[rVV10] PtPbS2Se in C2/m, monoclinic: mass density = 6.902 g cm⁻³, average nearest-neighbor distance = 2.475 Å, cell parameter a = 15.63 Å, lattice constant b = 3.745 Å, lattice parameter c = 9.510 Å, conventional-cell β = 109.5 °
[r²SCAN] ZnNbCu4 in F-43m, cubic: mass density = 8.777 g cm⁻³, average nearest-neighbor distance = 2.536 Å, cell parameter a = 6.783 Å, average Zn-site bond length (16 nearest neighbors) = 2.843 Å
[PBEsol] Lu4Cu4O4SSe3 in P4mm, tetragonal: mass density = 8.883 g cm⁻³, average nearest-neighbor distance = 2.291 Å, cell parameter a = 5.328 Å, lattice parameter c = 8.474 Å, average Lu-site bond length (4 nearest neighbors) = 2.180 Å
[PBEsol] Ba2CaBi2 in P-3m1, trigonal: mass density = 5.884 g cm⁻³, average nearest-neighbor distance = 3.432 Å, cell parameter a = 5.711 Å, lattice parameter c = 7.321 Å, mean separation ⟨d⟩ between barium and its 11 closest neighbors = 3.869 Å, mean separation ⟨d⟩ between calcium and its 11 closest neighbors = 3.765 Å
[r²SCAN] CdHg3SeS2Te in Cm, monoclinic: mass density = 7.052 g cm⁻³, average nearest-neighbor distance = 2.612 Å, cell parameter a = 8.696 Å, lattice constant b = 8.678 Å, lattice parameter c = 6.146 Å, conventional-cell β = 90.29 °
[r²SCAN] BaPdInSi2 in I4mm, tetragonal: mass density = 6.117 g cm⁻³, average nearest-neighbor distance = 2.730 Å, cell parameter a = 4.574 Å, lattice parameter c = 10.76 Å, average Si-site bond length (2 nearest neighbors) = 2.471 Å
[r²SCAN] TiW in Fd-3m, cubic: mass density = 11.99 g cm⁻³, average nearest-neighbor distance = 2.752 Å, cell parameter a = 6.355 Å, average Ti-site bond length (8 nearest neighbors) = 2.752 Å
[r²SCAN] NbInGa in Cmcm, orthorhombic: mass density = 8.359 g cm⁻³, average nearest-neighbor distance = 2.751 Å, cell parameter a = 4.018 Å, lattice constant b = 14.18 Å, lattice parameter c = 3.868 Å, average Ga-site bond length (12 nearest neighbors) = 2.956 Å